Computed values

Task: estimate the r2SCAN+rVV10 result for one Ti atom on free-standing graphene with a single C vacancy, at 2% biaxial tension (remark: not checked against measurements; leaving the opening costs more).
Answer: barrier to pass through the sheet from where it lands 3.51 eV

Task: estimate the DFT-r2SCAN result for an O atom (bonded to 1 In and 3 Zn; 3.60 Å from the defect) at an O vacancy (charge 0; the missing O was bonded to 1 In, 1 Ga and 2 Zn; nearest metals In at 1.9 Å, Zn at 2.0 Å, Zn at 2.2 Å, Ga at 2.3 Å and Zn at 3.6 Å) in low-density a-InGaZnO4 model with ρ = 5.53 g·cm⁻³ (remark: not checked against measurements; a learned potential made the glass; with the core hole its sign may differ).
Answer: initial-state O 1s binding-energy shift (relative to its element's mean in the defect-free film) 0.35 eV and initial-state O 1s binding-energy shift (relative to the same atom without the defect) -0.01 eV